First-principles data

formula	system	theory	remark	thermochemical threshold energy at 0 K [eV]
the gas-phase ion-pair formation e⁻ + Ga(GeH3)Cl2 → GaCl2⁻ + GeH3⁺ + e⁻	-	B2GP-PLYP-D3(BJ)//ωB97X-D3(BJ)	not checked against measurements	7.76
gas-phase electron-impact dissociative ionization e + GaH3(AsH3) → GaH2(AsH3)⁺ + H + 2e	-	ωB97M-V//ωB97X-D3(BJ)	not checked against measurements	9.37
the gas-phase dissociative electron attachment e⁻ + CF3CH=CHF → CHFCHCF2 + F⁻	parent molecule: (E)-1,3,3,3-tetrafluoropropene	ωB97M-V//ωB97X-D3(BJ)	not checked against measurements	1.63
gas-phase dissociative electron attachment e⁻ + SiMe2(NiPr2) → SiMe2⁻ + NiPr2	-	ωB97M-V//ωB97X-D3(BJ)	not checked against measurements	2.34
WO2⁻ + NH2 channel of dissociative attachment to WO2(NH2) in the gas phase	-	B2GP-PLYP-D3(BJ)//ωB97X-D3(BJ)	not checked against measurements; spin-contaminated	2.70
the gas-phase dissociative ionization e⁻ + AlMe2(SiH3) → AlMe(SiH3) + CH3⁺ + 2 e⁻	-	PBE0-D3(BJ)//ωB97X-D3(BJ)	not checked against measurements	13.29
the gas-phase dissociative ionization e⁻ + Rh(Me-amd)(CO)2 → Rh(CO)2⁺ + Me-amd + 2 e⁻	Me-amd: N,N'-dimethylacetamidinato	ωB97M-V//ωB97X-D3(BJ)	not checked against measurements; a ground state's spin is unsure	11.45
the gas-phase dissociative electron attachment e⁻ + SnH3(NiPr2) → SnH3 + NiPr2⁻	-	PBE0-D3(BJ)//ωB97X-D3(BJ)	not checked against measurements	1.72
the gas-phase dissociative electron attachment e⁻ + PCl2(OiPr) → PCl2 + OiPr⁻	-	CCSD(T)//ωB97X-D3(BJ)	not checked against measurements	2.08
IrF3⁻ + NH2 channel of dissociative attachment to IrF3(NH2) in the gas phase	-	r2SCAN-D4//ωB97X-D3(BJ)	not checked against measurements; a ground state's spin is unsure	0.59
gas-phase dissociative ionization e⁻ + AlMe2(dmp) → AlMe2⁺ + dmp + 2 e⁻	dmp: 3-dimethylaminopropyl	ωB97M-V//ωB97X-D3(BJ)	not checked against measurements	10.48
electron-attachment-induced cleavage of vapor-phase RuOF4 into neutral RuF4 and the atomic oxygen anion	-	r2SCAN-D4//ωB97X-D3(BJ)	not checked against measurements	2.30